ScAuV2O7 in C2 was studied in r²SCAN-L, where its formation enthalpy equals -2.4 eV per atom. CuZnAlSe3 in Cm was studied in HSE06, where its formation enthalpy equals -0.8 eV per atom. Ag3Cd in Pm-3m was studied in PBEsol, where its incompressibility equals 107 GPa. Ag2HgSnS3Se in Pm was studied in LC-ωPBE (remark: doubtful: it includes the strain energy of another functional's geometry), where its total energy with respect to the Cm-ordered phase equals 180.6 meV per atom. Hg2Cd4S3Se3 in P3m1 (at 2 GPa) was studied in Stillinger-Weber (force field), where its cell volume per atom equals 25 Å³/atom. Within LDA, VCrB2 in Amm2 (+2.25% (001) biaxial strain) is found to have a density of states within about 0.2 eV of the Fermi energy of 0.601 states/eV per atom and an average electron speed at the Fermi level of 3.330 10⁵ m/s. Al3B2Sb3As2 in R3m was studied in PET-MAD-S 1.6 (machine-learned potential), where its Hill shear modulus equals 40.26 GPa, its Young's modulus (Voigt–Reuss–Hill average) equals 101.0 GPa, its C11 equals 114.5 GPa, its C12 equals 37.95 GPa, its C13 equals 37.64 GPa and its C33 equals 170.0 GPa. CrCo5 in P-62m was studied in LDA (remark: doubtful), where its density of states within about 0.2 eV of the Fermi energy equals 1.206 states/eV per atom, its spin polarization near E_F equals -25.40 % and its largest single-site spin moment (m_max) equals 1.359 μ_B.